Relaxed structures from a DFT study of Ti on Ga's site at the threading mixed (a+c) dislocation in GaN (P63mc)

They can include metastable forms and reference structures, such as a clean host or a free molecule. Learned potentials proposed many of the starting structures, and made any amorphous part.

The defect in the dipole's cell (Ga335N336Ti, charge +1), relaxed in r2SCAN:
672
Lattice="19.2073 -19.3712 2.4399 18.9034 19.3712 -3.2153 0 0 10.3674" pbc="T T T"
N 21.715 9.215 -1.772
N 16.963 11.995 -1.84
N 23.346 11.995 -1.788
N 15.553 14.836 -1.761
N 20.182 11.982 -1.743
Ga 13.674 10.161 -1.55
N 18.78 14.759 -1.634
N 21.948 14.76 -1.623
Ga 28.04 7.453 -1.514
Ga 26.453 10.165 -1.374
N 20.65 17.538 -1.41
N 17.478 17.579 -1.401
Ga 16.9 10.11 -1.262
Ga 15.35 12.933 -1.282
Ga 24.912 7.428 -1.205
Ga 23.306 10.158 -1.176
Ga 24.948 12.917 -1.181
Ga 26.614 4.724 -1.135
Ga 18.549 7.347 -1.137
Ga 21.758 7.388 -1.085
Ga 20.123 10.128 -1.139
Ga 18.595 12.889 -1.103
Ga 21.791 12.905 -1.077
Ga 17.267 15.706 -0.951
Ga 20.331 4.613 -0.915
Ga 23.504 4.653 -0.944
Ga 20.407 15.675 -0.914
Ga 28.585 2.102 -0.806
Ga 25.441 1.931 -0.71
Ga 19.119 18.463 -0.683
Ga 35.344 0.98 -0.61
Ga 32.209 1.262 -0.599
Ga 19.134 1.824 -0.629
Ga 22.29 1.871 -0.641
Ga 30.292 -0.481 -0.501
Ga 27.304 -0.759 -0.374
N 32.569 4.784 -0.381
Ga 24.19 -0.878 -0.342
N 7.084 4.644 -0.276
Ga 12.851 0.54 -0.126
Ga 34.171 3.789 -0.11
N 10.357 4.578 -0.109
N 8.864 7.401 -0.062
Ga 26.135 -3.618 -0.002
Ga 9.887 0.843 0.034
Ga 6.74 0.915 0.046
Ti 29.359 -3.476 0.108
Ga 3.579 0.923 0.064
N 10.529 10.22 0.101
N 12.12 7.327 0.223
Ga 16.784 -3.799 0.31
Ga 5.449 3.699 0.269
Ga 8.658 3.666 0.335
N 29.548 4.808 0.256
N 13.719 4.409 0.404
N 27.978 7.475 0.426
N 13.734 10.164 0.425
Ga 7.211 6.471 0.455
Ga 11.93 3.575 0.56
Ga 10.428 6.413 0.642
N 15.332 7.279 0.595
N 26.407 10.187 0.57
Ga 31.24 -6.284 0.695
N 12.202 -4.771 0.721
Ga 31.185 4.101 0.702
N 24.89 7.421 0.741
N 16.925 10.117 0.704
N 15.404 12.969 0.69
Ga 15.395 -6.587 0.827
N 26.589 4.696 0.807
N 18.567 7.329 0.826
N 20.121 10.134 0.818
N 23.281 10.169 0.774
N 24.901 12.949 0.767
N 10.643 -7.436 0.879
N 17.127 4.504 0.926
Ga 29.604 6.615 0.876
N 21.759 7.377 0.869
Ga 12.08 9.201 0.871
N 18.591 12.917 0.857
N 21.761 12.93 0.876
N 33.52 -1.605 1.047
N 20.359 4.582 1.044
N 23.516 4.628 1.006
Ga 13.674 6.285 1.021
N 17.205 15.732 1.005
N 20.359 15.709 1.041
N 28.646 2.019 1.145
Ga 28.019 9.279 1.056
Ga 13.748 11.998 1.094
N 7.555 -7.386 1.235
Ga 13.843 -4.062 1.18
N 25.478 1.891 1.249
Ga 15.291 9.156 1.201
Ga 12.276 -6.583 1.329
N 9.23 -4.665 1.266
N 32.248 1.331 1.34
N 16.009 1.637 1.349
N 19.162 1.781 1.33
N 22.323 1.837 1.316
Ga 26.501 6.539 1.308
Ga 24.883 9.252 1.34
N 19.069 18.499 1.269
N 30.291 -0.525 1.421
N 35.376 1.053 1.351
Ga 28.189 3.848 1.396
Ga 16.956 6.394 1.408
Ga 18.522 9.191 1.414
Ga 16.967 11.961 1.377
Ga 23.352 11.991 1.447
Ga 10.693 -9.238 1.494
N 6.172 -4.607 1.5
Ga 33.511 -3.404 1.496
Ga 20.192 6.449 1.549
Ga 23.371 6.483 1.516
Ga 21.724 9.224 1.459
Ga 20.179 11.97 1.485
Ga 15.603 14.764 1.511
N 11.205 -1.984 1.562
N 24.214 -0.916 1.612
N 27.313 -0.799 1.574
Ga 15.604 3.508 1.587
Ga 18.768 14.738 1.603
Ga 21.934 14.745 1.611
N 8.066 -1.847 1.686
N 14.761 -1.365 1.7
N 17.895 -1.057 1.716
N 21.065 -0.963 1.651
Ga 18.808 3.651 1.742
Ga 25.127 3.746 1.673
Ga 9.168 -6.503 1.778
Ga 10.834 -3.821 1.847
N 4.909 -1.83 1.769
Ga 35.198 -0.803 1.79
N 12.833 0.571 1.803
Ga 21.992 3.701 1.763
N 34.142 3.869 1.824
Ga 17.472 17.547 1.831
Ga 20.631 17.518 1.821
N 22.996 -3.708 1.927
N 29.195 -3.464 1.922
Ga 32.098 -0.569 1.915
N 19.856 -3.75 2.009
N 26.157 -3.664 1.955
N 3.605 0.946 2.018
N 6.765 0.943 2
N 9.902 0.886 1.985
Ga 23.956 0.959 2.031
Ga 27.133 1.073 1.973
Ga 30.369 1.526 2.027
N 23.074 -14.723 2.129
Ga 7.778 -3.706 2.137
Ga 17.665 0.829 2.099
Ga 20.797 0.912 2.07
Ga 33.856 2.021 2.144
N 19.904 -14.72 2.199
N 21.615 -6.488 2.179
N 24.806 -6.459 2.157
N 16.762 -3.883 2.247
Ga 14.653 0.577 2.247
N 5.474 3.723 2.227
N 21.631 -11.98 2.271
N 24.83 -11.967 2.252
N 23.267 -9.226 2.255
N 26.486 -9.195 2.313
N 28.05 -6.388 2.304
Ga 4.653 -3.689 2.264
Ga 25.844 -1.775 2.347
Ga 28.968 -1.596 2.288
N 8.69 3.703 2.298
N 16.785 -14.657 2.391
N 18.475 -11.969 2.432
N 20.09 -9.248 2.355
N 18.468 -6.54 2.365
Ga 19.542 -1.884 2.43
Ga 22.693 -1.836 2.368
Ga 12.881 -1.402 2.404
Ga 9.713 -1 2.387
N 7.234 6.491 2.415
Ga 19.62 -18.446 2.545
Ga 16.386 -2.036 2.527
Ga 3.369 -0.918 2.504
Ga 6.534 -0.927 2.458
N 11.965 3.601 2.52
N 31.059 3.747 2.514
N 16.935 -9.258 2.614
Ga 24.615 -4.584 2.648
N 10.466 6.433 2.609
Ga 21.482 -15.68 2.734
N 15.335 -11.936 2.749
N 31.385 -6.287 2.703
Ga 21.466 -4.624 2.678
Ga 27.828 -4.49 2.746
Ga 11.568 1.702 2.716
Ga 8.393 1.821 2.73
Ga 2.062 1.854 2.748
Ga 5.224 1.855 2.72
Ga 18.342 -15.671 2.848
Ga 23.227 -7.374 2.833
N 15.336 -6.56 2.765
Ga 18.376 -4.685 2.85
N 29.544 6.54 2.814
N 12.121 9.198 2.843
Ga 20.064 -12.916 2.945
Ga 23.224 -12.905 2.855
Ga 21.694 -10.153 2.935
Ga 24.871 -10.125 2.907
Ga 20.081 -7.412 2.943
Ga 26.43 -7.327 2.885
Ga 7.104 4.616 2.945
Ga 32.667 4.682 2.868
Ga 28.083 -10.109 3.034
N 13.786 -9.24 3.006
N 13.724 -3.777 2.998
N 13.736 6.298 2.999
N 27.97 9.244 2.996
Ga 18.55 -10.162 3.115
Ga 29.675 -7.259 3.133
Ga 10.363 4.532 3.104
N 13.741 12.049 3.06
Ga 16.939 -12.882 3.179
N 12.203 -11.893 3.195
Ga 16.963 -7.441 3.229
Ga 8.849 7.378 3.154
N 15.316 9.166 3.172
N 12.213 -6.526 3.269
Ga 15.312 -4.722 3.323
N 28.095 3.742 3.337
N 26.447 6.489 3.251
N 24.854 9.233 3.286
Ga 10.484 10.182 3.307
N 16.971 11.989 3.343
Ga 15.412 -10.142 3.443
N 10.636 -9.205 3.435
N 33.273 -3.519 3.353
N 16.981 6.378 3.373
Ga 12.08 7.293 3.433
N 18.532 9.193 3.375
N 21.716 9.215 3.412
N 20.183 11.983 3.441
N 23.346 11.995 3.396
N 15.538 3.521 3.523
Ga 29.693 4.748 3.502
N 20.182 6.426 3.506
N 23.338 6.449 3.467
N 15.528 14.831 3.454
Ga 13.831 -12.797 3.591
Ga 31.733 -4.627 3.582
N 25.068 3.684 3.62
Ga 13.755 4.414 3.641
Ga 13.687 10.142 3.649
N 18.758 14.765 3.561
N 21.941 14.762 3.564
Ga 13.838 -7.444 3.665
N 9.107 -6.461 3.721
N 35.146 -0.804 3.739
N 18.767 3.621 3.7
N 21.945 3.657 3.717
Ga 28.04 7.452 3.67
N 10.737 -3.736 3.782
N 32.102 -0.582 3.843
Ga 15.299 7.28 3.809
Ga 26.453 10.165 3.81
N 20.646 17.537 3.776
N 17.472 17.57 3.786
Ga 12.265 -10.104 3.864
N 27.09 0.983 3.934
Ga 16.905 10.107 3.925
Ga 15.362 12.925 3.914
Ga 12.35 -4.727 3.967
N 17.619 0.789 4.049
N 20.749 0.862 4.023
N 23.904 0.9 3.987
N 30.3 1.352 3.961
Ga 26.617 4.72 4.05
Ga 18.551 7.345 4.048
Ga 24.914 7.426 3.979
Ga 20.124 10.129 4.046
Ga 23.306 10.158 4.008
Ga 24.948 12.917 4.003
Ga 10.71 -7.415 4.124
N 7.709 -3.656 4.082
N 33.85 2.089 4.093
Ga 17.083 4.552 4.141
Ga 21.76 7.387 4.099
Ga 18.595 12.892 4.083
Ga 21.79 12.906 4.108
N 4.597 -3.648 4.215
N 14.617 0.549 4.18
Ga 23.508 4.65 4.24
Ga 17.202 15.7 4.241
N 22.657 -1.889 4.323
N 25.825 -1.841 4.304
N 28.985 -1.766 4.25
Ga 33.514 -1.673 4.316
N 12.826 -1.325 4.34
N 9.653 -0.947 4.346
Ga 20.334 4.612 4.269
Ga 20.391 15.674 4.272
N 19.498 -1.938 4.385
N 6.474 -0.88 4.413
Ga 28.595 2.091 4.384
N 19.644 -18.415 4.501
Ga 7.582 -7.385 4.476
Ga 9.261 -4.69 4.51
N 16.386 -2.115 4.478
N 3.314 -0.877 4.458
Ga 22.296 1.868 4.543
Ga 25.454 1.918 4.478
Ga 19.108 18.457 4.501
N 21.431 -4.664 4.629
N 24.626 -4.618 4.608
Ga 35.359 0.995 4.586
Ga 32.207 1.266 4.585
Ga 15.986 1.712 4.572
Ga 19.137 1.823 4.556
N 21.499 -15.656 4.687
Ga 6.168 -4.622 4.737
N 27.916 -4.542 4.722
Ga 30.316 -0.516 4.678
N 11.504 1.787 4.674
N 2.01 1.892 4.701
N 5.178 1.894 4.674
N 8.352 1.869 4.686
N 18.348 -15.634 4.797
N 23.234 -12.888 4.809
N 23.213 -7.387 4.788
N 26.444 -7.34 4.849
N 18.305 -4.742 4.794
Ga 11.153 -2.071 4.796
Ga 24.208 -0.883 4.843
Ga 27.353 -0.807 4.811
N 32.568 4.784 4.802
N 20.056 -12.898 4.894
N 21.681 -10.15 4.885
N 24.879 -10.12 4.865
N 20.04 -7.431 4.89
Ga 8.037 -1.881 4.913
Ga 14.734 -1.283 4.939
Ga 17.878 -0.996 4.939
Ga 21.049 -0.924 4.878
N 7.084 4.642 4.907
N 28.107 -10.112 4.998
Ga 4.885 -1.851 4.999
N 16.909 -12.86 5.121
N 18.515 -10.162 5.06
N 29.72 -7.29 5.102
Ga 12.852 0.539 5.057
Ga 34.171 3.792 5.074
N 10.358 4.577 5.075
N 8.861 7.393 5.12
N 16.896 -7.472 5.171
Ga 19.85 -3.71 5.243
Ga 22.993 -3.674 5.156
Ga 26.193 -3.624 5.173
Ga 9.888 0.843 5.218
Ga 3.583 0.924 5.248
Ga 6.742 0.915 5.23
Ga 18.116 -17.489 5.264
N 15.197 -4.813 5.26
N 10.517 10.196 5.277
Ga 19.96 -14.749 5.434
Ga 23.112 -14.747 5.359
N 15.355 -10.162 5.384
Ga 21.616 -6.461 5.411
Ga 24.791 -6.43 5.383
N 31.364 -4.423 5.404
Ga 29.485 -3.554 5.372
N 29.547 4.806 5.44
N 12.12 7.323 5.407
N 13.759 -12.848 5.531
Ga 21.662 -11.988 5.504
Ga 24.839 -11.976 5.478
Ga 23.272 -9.214 5.485
Ga 26.47 -9.192 5.536
Ga 28.017 -6.381 5.518
Ga 16.787 -3.799 5.494
Ga 5.45 3.698 5.453
Ga 8.659 3.665 5.519
Ga 16.86 -14.702 5.632
Ga 20.116 -9.238 5.591
N 13.763 -7.48 5.605
Ga 18.49 -6.51 5.605
N 13.721 4.408 5.589
Ga 7.209 6.468 5.639
N 27.977 7.475 5.609
N 13.725 10.174 5.619
Ga 18.526 -11.984 5.672
Ga 11.931 3.574 5.744
N 12.202 -10.137 5.803
Ga 10.428 6.411 5.826
N 15.331 7.282 5.781
N 26.406 10.187 5.754
Ga 16.981 -9.267 5.856
Ga 31.279 -6.363 5.945
N 12.202 -4.771 5.905
Ga 31.184 4.102 5.889
N 24.89 7.421 5.924
N 16.921 10.122 5.89
N 15.379 12.961 5.877
Ga 15.398 -11.973 5.991
Ga 15.395 -6.587 6.011
N 26.59 4.694 5.991
N 18.567 7.331 6.01
N 20.119 10.135 6.002
N 23.28 10.169 5.957
N 18.58 12.915 6.041
N 24.899 12.949 5.951
N 10.643 -7.436 6.063
N 17.128 4.505 6.111
Ga 29.603 6.614 6.06
N 21.76 7.376 6.053
Ga 12.078 9.198 6.054
N 21.757 12.93 6.061
N 20.36 4.582 6.228
N 23.519 4.625 6.191
Ga 13.674 6.285 6.205
Ga 28.019 9.279 6.24
N 17.14 15.722 6.195
N 20.338 15.706 6.225
Ga 13.842 -9.269 6.25
N 33.503 -1.661 6.254
N 28.651 2.015 6.333
Ga 13.694 12.044 6.275
Ga 12.271 -11.93 6.438
N 7.554 -7.386 6.418
N 9.229 -4.665 6.45
Ga 13.844 -4.062 6.364
N 25.489 1.88 6.434
Ga 15.282 9.167 6.383
Ga 12.276 -6.583 6.513
Ga 33.184 -3.539 6.519
N 35.37 1.027 6.543
N 32.249 1.328 6.523
N 16.01 1.638 6.533
N 19.165 1.781 6.514
N 22.328 1.835 6.5
Ga 26.5 6.538 6.491
Ga 24.882 9.252 6.524
N 19.051 18.493 6.454
N 30.299 -0.529 6.601
Ga 28.189 3.844 6.581
Ga 16.955 6.397 6.591
Ga 18.518 9.195 6.597
Ga 21.723 9.224 6.643
Ga 16.947 11.973 6.56
Ga 23.349 11.992 6.63
Ga 15.449 14.792 6.621
Ga 10.693 -9.238 6.678
N 6.17 -4.606 6.684
N 11.205 -1.984 6.745
Ga 20.192 6.449 6.733
Ga 23.371 6.482 6.7
Ga 20.171 11.973 6.667
N 21.073 -0.963 6.834
N 24.232 -0.921 6.797
N 27.359 -0.844 6.757
Ga 15.603 3.509 6.769
Ga 18.726 14.74 6.772
Ga 21.921 14.746 6.791
N 8.066 -1.847 6.87
N 14.762 -1.364 6.884
N 17.898 -1.057 6.9
Ga 18.808 3.652 6.925
Ga 21.994 3.7 6.946
Ga 25.131 3.74 6.855
Ga 9.168 -6.503 6.961
Ga 10.834 -3.821 7.031
N 4.908 -1.83 6.954
Ga 35.168 -0.848 6.978
N 12.833 0.571 6.986
N 34.144 3.865 7.006
Ga 17.442 17.537 7.002
Ga 20.618 17.516 7.001
N 23.018 -3.709 7.111
N 26.219 -3.669 7.133
Ga 32.106 -0.577 7.094
Ga 27.148 1.047 7.146
N 18.062 -17.451 7.216
N 19.864 -3.749 7.193
N 3.603 0.945 7.203
N 6.764 0.943 7.184
N 9.902 0.886 7.169
Ga 23.961 0.956 7.214
Ga 30.369 1.509 7.207
N 23.075 -14.722 7.313
N 24.811 -6.458 7.34
Ga 7.776 -3.706 7.321
N 29.483 -3.553 7.333
Ga 17.666 0.83 7.283
Ga 20.8 0.912 7.253
Ga 33.857 2.016 7.325
N 19.907 -14.718 7.383
N 24.829 -11.968 7.435
N 23.267 -9.224 7.438
N 21.618 -6.487 7.362
N 16.765 -3.882 7.43
Ga 4.648 -3.689 7.449
Ga 14.654 0.577 7.431
N 5.473 3.722 7.411
N 21.632 -11.979 7.454
N 20.091 -9.247 7.538
N 26.484 -9.198 7.497
N 18.47 -6.539 7.548
N 28.052 -6.404 7.485
Ga 25.863 -1.782 7.53
Ga 29.024 -1.634 7.49
N 8.69 3.702 7.481
N 16.786 -14.656 7.575
N 18.475 -11.968 7.616
Ga 19.546 -1.883 7.613
Ga 22.703 -1.836 7.55
Ga 12.881 -1.402 7.588
Ga 9.713 -1.001 7.571
Ga 6.533 -0.927 7.642
N 7.231 6.487 7.599
Ga 19.627 -18.442 7.731
Ga 16.388 -2.036 7.711
Ga 3.366 -0.919 7.689
N 11.966 3.601 7.703
N 31.062 3.754 7.699
N 16.935 -9.257 7.798
Ga 24.643 -4.583 7.826
N 10.464 6.432 7.793
Ga 21.484 -15.678 7.918
N 15.334 -11.936 7.933
N 15.337 -6.559 7.949
N 31.334 -6.343 7.885
Ga 21.477 -4.622 7.86
Ga 27.878 -4.502 7.916
Ga 11.568 1.701 7.9
Ga 8.392 1.82 7.913
Ga 2.059 1.852 7.932
Ga 5.223 1.854 7.904
Ga 18.345 -15.666 8.034
Ga 23.224 -12.905 8.039
Ga 23.229 -7.371 8.017
Ga 18.381 -4.684 8.033
N 29.544 6.542 7.997
N 12.115 9.198 8.027
Ga 20.064 -12.914 8.129
Ga 21.694 -10.152 8.118
Ga 24.87 -10.126 8.091
Ga 20.083 -7.41 8.127
Ga 26.431 -7.329 8.07
Ga 7.103 4.614 8.13
Ga 32.67 4.683 8.052
Ga 28.076 -10.121 8.217
N 13.785 -9.239 8.19
N 13.724 -3.776 8.181
N 13.735 6.3 8.183
N 27.97 9.245 8.18
Ga 18.55 -10.161 8.299
Ga 29.661 -7.297 8.326
Ga 10.363 4.532 8.288
Ga 8.847 7.374 8.338
N 13.71 12.082 8.251
Ga 16.939 -12.881 8.363
N 12.202 -11.893 8.379
Ga 16.964 -7.44 8.412
N 26.446 6.492 8.435
N 15.308 9.176 8.355
N 12.213 -6.526 8.452
Ga 15.314 -4.721 8.506
Ga 31.245 -4.455 8.456
N 33.076 -3.571 8.464
N 28.093 3.75 8.519
N 24.854 9.234 8.47
Ga 10.476 10.177 8.495
Ga 15.412 -10.141 8.627
N 10.636 -9.205 8.619
N 16.978 6.381 8.556
N 23.337 6.451 8.65
Ga 12.079 7.295 8.616
N 18.529 9.195 8.558
N 15.536 3.522 8.706
Ga 29.694 4.751 8.685
N 20.18 6.428 8.69
Ga 13.83 -12.796 8.775
Ga 13.838 -7.444 8.849
N 25.063 3.69 8.801
Ga 13.754 4.415 8.824
N 9.106 -6.461 8.904
N 35.104 -0.828 8.925
N 18.764 3.623 8.883
N 21.942 3.658 8.9
Ga 12.265 -10.104 9.048
N 10.736 -3.736 8.966
N 32.075 -0.578 9.03
Ga 15.295 7.286 8.989
N 27.07 1.003 9.105
N 30.296 1.373 9.146
Ga 12.351 -4.726 9.151
N 17.616 0.789 9.232
N 20.744 0.863 9.206
N 23.895 0.904 9.169
Ga 10.71 -7.414 9.308
N 7.706 -3.656 9.266
N 33.846 2.089 9.274
Ga 17.08 4.554 9.323
N 4.589 -3.649 9.399
N 28.92 -1.683 9.43
Ga 33.447 -1.749 9.436
N 14.615 0.55 9.364
N 22.645 -1.889 9.504
N 25.802 -1.836 9.485
N 12.825 -1.324 9.523
N 9.651 -0.948 9.53
N 19.492 -1.939 9.567
N 3.307 -0.879 9.642
N 6.47 -0.88 9.597
N 19.642 -18.419 9.686
Ga 7.581 -7.384 9.66
Ga 9.259 -4.689 9.694
N 16.383 -2.115 9.661
N 21.419 -4.666 9.81
N 24.595 -4.621 9.783
Ga 15.984 1.713 9.755
N 21.498 -15.658 9.871
Ga 6.163 -4.621 9.92
N 27.818 -4.55 9.892
N 11.503 1.788 9.858
N 2.005 1.89 9.885
N 5.175 1.894 9.858
N 8.35 1.87 9.869
N 18.346 -15.641 9.983
N 23.232 -12.89 9.993
N 24.876 -10.123 10.048
N 23.208 -7.389 9.972
N 26.434 -7.345 10.034
N 18.3 -4.744 9.977
Ga 11.152 -2.071 9.979
N 20.055 -12.901 10.078
N 21.679 -10.151 10.069
N 20.037 -7.432 10.074
Ga 8.034 -1.881 10.097
Ga 14.732 -1.283 10.122
Ga 17.874 -0.995 10.122
Ga 21.041 -0.923 10.062
N 18.514 -10.163 10.243
N 28.1 -10.122 10.183
Ga 4.88 -1.851 10.182
N 16.909 -12.862 10.304
N 29.69 -7.324 10.298
N 30.948 -4.508 10.336
Ga 22.974 -3.674 10.339
Ga 18.109 -17.5 10.447
N 16.895 -7.473 10.355
N 15.195 -4.814 10.443
Ga 19.843 -3.71 10.426
Ga 23.111 -14.749 10.543
Ga 19.958 -14.752 10.618
N 15.355 -10.162 10.568
Ga 21.612 -6.462 10.594
Ga 24.785 -6.43 10.566
N 13.761 -12.848 10.714
Ga 21.66 -11.989 10.688
Ga 24.837 -11.978 10.661
Ga 23.27 -9.216 10.668
Ga 26.466 -9.196 10.718
Ga 28.007 -6.39 10.706
Ga 16.86 -14.705 10.816
Ga 20.115 -9.239 10.775
N 13.763 -7.48 10.788
Ga 18.488 -6.511 10.789
Ga 18.526 -11.985 10.855
N 12.202 -10.136 10.987
Ga 16.981 -9.267 11.04
Ga 15.399 -11.973 11.175
Ga 13.843 -9.269 11.434
Ga 12.272 -11.93 11.621
N 18.053 -17.458 12.399
